According to rVV10, La2CCl2 in P-3m1, trigonal (remark: doubtful) has a Poisson's ratio (Voigt–Reuss–Hill average) of 0.284.
At the r²SCAN+D3(BJ) level, C6H8N2O3 in C2/c, monoclinic (under an applied pressure of 6 GPa) shows an electron effective mass m* of 2.54 mₑ.
At the DFT-PBEsol level, RuCoCaGe2 in I-4m2, tetragonal (+0.8% uniaxial deformation along [001]) shows a cell volume per atom of 17 Å^3/atom.
At the MACE-MPA-0 (machine-learned potential) level, ordered ZnSnP1.5Sb0.5 in C2, monoclinic shows a cell volume per atom of 25 Å^3/atom.
At the DFT-r2SCAN level, Os3Cr in Pmmn, orthorhombic shows a cell volume per atom of 13 Å^3/atom.
At the DFT-r2SCAN level, TlInF6 in P3, trigonal (remark: doubtful: it relaxed to a cell whose proportions differ from the given one's by over 8%) shows an electron effective mass m* of 0.60 mₑ.
According to MACE-MPA-0 (machine-learned potential), In2CuSbSe2 in I-4m2, tetragonal (remark: without LO-TO splitting) has a highest optical phonon frequency at Γ of 188 cm^-1.
At the PET-OMat-S (machine-learned potential) level, Mo5NbTi4 in P4/mmm, tetragonal shows a bulk modulus K of 173 GPa.